Computed values

At the r²SCAN+rVV10 level, the band of the As-H stretch of AsH2 bonded to Ge (the higher in wavenumber of 2 such; one mode per cell) at the reacting site after the step AsH3(g) → AsH2* + H* (at neighbouring atoms of two dimers in one row (bare Ge and bare Ge)) on clean 2×1-reconstructed Si(001) surface (2.4 nm² cell) (remark: the product may have lower forms) shows a mean length of the stretching bonds of 1.523 Å and a Cartesian force constant between the bond's two atoms (along the bond) of 16.6 eV/Å².
According to DFT-PBEsol, the band of the O-H stretch of weakly hydrogen-bonded OH bonded to Si (3 modes per cell) at the reacting site before the step O-H* + Hf(OMe)4 → O-Hf(OMe)3* + MeOH on SiO2(101) (α-cristobalite, 4.9 single silanols/nm²) (1.6 nm² cell) has a mean length of the stretching bonds of 0.985 Å.